Calculated properties

Fe2PI (P-6m2)
functional: PBE
E_f: 0.1 eV per atom

Na2TaNbO6 (Amm2)
functional: SevenNet-0 (machine-learned potential)
E_f: -2.4 eV per atom

Pb2SSe, sheet
functional: HSE03
remark: doubtful
CBM depth below vacuum: 2.9 eV

In₄AsN₃ (P4̄3m, #215), under uniaxial strain of +0.75% in the [111] direction
functional: SCAN
calculated bandgap energy: 0.0 eV

rock-salt YBi (Fm-3m)
functional: revPBE
N(E) within ~0.2 eV of EF: 0.149 states/eV per atom

MgO (Fm-3m), +0.75% uniaxial strain along [110]
functional: HSE06
calculated bandgap energy: 6.1 eV
measured: unstrained MgO (Fm-3m): band gap = 7.77 eV

shandite-type Ni₃Pb₂Se₂, biaxial ε∥ = +1.5%, (101̄0) plane
functional: r2SCAN
N(E) within ~0.2 eV of EF: 0.493 states/eV per atom
energy difference ΔE with respect to the unstrained lattice: 2.100 meV per atom
average in-plane normal stress (+ tensile, − compressive): 1.206 GPa

ZnCdSeTe (Pmm2, #25), under uniaxial strain of -1% in the [010] direction
functional: PET-OMat-S (machine-learned potential)
cell volume per atom: 30 Å³/atom